With r2SCAN+rVV10, we obtain for K2NaAlAs2 (space group Ibam, orthorhombic) a heat of formation of -0.73 eV per atom.
Calculations on YMn8Fe4 (space group Cm, monoclinic) with DFT (r2SCAN) yield a net spin moment of 0.11 μB per atom.
Calculations on BaGe2O5 (space group Cmce, orthorhombic) with hybrid DFT (HSE06) yield a calculated lowest direct bandgap of 3.98 eV.
With DFT (LDA), we obtain for V3Ni (space group Pm-3n) a spin-fluctuation repulsion parameter μₛ of 0.44.
With hybrid DFT (HSE06), we obtain for BaBS3 (space group P1) a calculated band gap of 2.63 eV.
Calculations on Fe13Co3 (space group P4/mmm, tetragonal) with DFT (r2SCAN) yield a largest atomic magnetic moment of 2.84 μB, a Js of 2.51 T, a magnitude of the spin polarization at the Fermi level of 48 % and an energy of the lowest non-ferromagnetic order relative to the ferromagnetic state of 197 meV per magnetic atom.
Calculations on ZnGa2GeAs4 (space group I-42m, tetragonal) with DFT (r2SCAN) yield a volume of 22.6 Å^3/atom.
Calculations on rutile-type NiF2 with r2SCAN+DMFT at 600 K yield a share of the density of states projected onto magnetic ions at the poorer edge of that gap of 79 %.
With DFT (r2SCAN), we obtain for the (210) surface plane of ScHfSi2 (space group P2_1/m, monoclinic) a γ_surf of 1.44 J m⁻².
Calculations on Li4SrP2 (space group R-3m, rhombohedral) with DFT (r2SCAN) yield a calculated band gap of 1.38 eV.
With r2SCAN+rVV10, we obtain for CaAgBi (space group P6_3mc, hexagonal) a net spin moment of 0.00 μB per atom.
With hybrid DFT (HSE06), we obtain for Ba5Ru2O9(O2) (space group C2/c, monoclinic) a calculated lowest direct bandgap of 2.71 eV.